Simulation summary

Crystal  Symmetry  Case  Functional  Remark  Result
TiRuFeGe  No. 216  [001] axis strained uniaxially by +1.5%  PET-OMat-S (machine-learned potential)  -  mean atomic volume 13 Å3/atom
MgAu2SiSe4  No. 121  -  BEEF-vdW  -  mean atomic volume 26 Å3/atom
HfZrS4  No. 10  [010] axis strained uniaxially by -1%  HSE06+D3  -  mean atomic volume 23 Å3/atom
K3H2Br  No. 164  -  PBEsol+D3(BJ)-ATM  -  mean atomic volume 25 Å3/atom
SrAs2SeS3  P1  -  HSE06 hybrid DFT  doubtful: it includes the strain energy of another functional's geometry  energy of mixing ΔE_mix (reference states: SrAs2S4 and SrAs2Se4, both in space group P1) -4.583 meV/atom
HfPdCoSi2  No. 119  -  PET-OMat-S (machine-learned potential)  -  bulk elastic modulus 173 GPa
RbNaCd2P2  No. 99  in the RbNaMg2P2 lattice  DD-RSH-CAM  -  computed lowest direct bandgap 1.051 eV
CdSnSeO6  No. 149  -  B1WC  -  computed lowest direct bandgap 3.057 eV